Calculated properties

Q: What does PBEsol at r²SCAN's lattice give for Mg on B's site next to interstitial H in BN (F-43m) (charge -2, Cs symmetry)?
A: The H–B bond length at the defect is 1.198 Å.